First-principles data

When TiFe₂B₄ [Immm] is calculated with MACE-MPA-0 (machine-learned potential), the enthalpy of formation is -0.64 eV per atom. When WNi₄Pd₂Zn [P4̄m2] is calculated with GGA-PBEsol, the cell volume per atom is 12.3 Å³/atom. When S [I4/mmm] (at 1 GPa) is calculated with HSE06+D3(BJ), the lowest zone-center optical phonon frequency (negative if imaginary) is 206.2 cm⁻¹. We ran r²SCAN on LaYScAlO₆ [R3] (ε = -1.5% along [112̄0], all other strain components zero) (remark: doubtful) and found that its mh* (harmonic average over directions) is 1.831 m_0. We ran DD-r²SCANH on CsRb₄CuSb₂ [R3̄m] (strained +2.25% in shear between [0001] and [11̄00]) and found that its computed direct gap Eg,dir is 2.069 eV. We ran evGW0@r²SCAN on Cs2KHTe2O8 [C2/m] and found that its computed electronic band gap is 6.61 eV. We ran GGA-PBEsol on Mg3Ga2O6 [R3m] and found that its enthalpy of formation is -2.35 eV per atom. We ran GGA-PBEsol on CdZn₅Se₄Te₂ [P31m] ((0001) biaxial strain, ε = -1.6%) and found that its mh* (harmonic average over directions) is 0.224 m_0, its strain energy is 5.016 meV per atom and its average of the two in-plane principal stresses (tension taken as positive) is -1.902 GPa. We ran PET-OMAD-S (machine-learned potential) on Cu₄LiAl [C2/m] (remark: without LO-TO splitting) and found that its highest phonon wavenumber at q = 0 (without LO–TO splitting) is 503 cm⁻¹. We ran PET-MAD-S 1.6 (machine-learned potential) on LiIn₂BiSe₂ [I4̄m2] and found that its elastic modulus C44 is 22.38 GPa, its Hill-averaged Poisson ratio is 0.293, its polycrystalline longitudinal elastic wave velocity vl is 3.169 km/s, its vt (polycrystal) is 1.713 km/s and its Debye temperature ΘD from the average sound velocity is 183.2 K. When Sr₂CaBr₆ [C2/m] is calculated with r²SCAN+D3(BJ), the enthalpy of formation is -2.57 eV per atom. We ran GGA-PBEsol on ZnO₂ [Fm3̄m] and found that its density of states within about 0.2 eV of the Fermi energy is 1.219 states/eV per atom, its mean Fermi speed is 2.883 10⁵ m/s and its total-energy difference E − E_Pa3̄ is 563.8 meV per atom.